DFT results

the gas-phase dissociative ionization e⁻ + PO2(OH) → PO(OH) + O⁺ + 2 e⁻
functional: r2SCAN-D4//ωB97X-D3(BJ)
remark: not checked against measurements
thermochemical threshold E$_{th}$(0 K): 18.81 eV